Calculated properties

formula & space group & case & theory & N(E) within ~0.4 eV of EF [states/eV per atom] \\
\hline
C5HfTa4 & C2/m & phosphorus substitutional on carbon (next to 6 Ta), site fraction 1/15 & PBEsol & 0.295 \\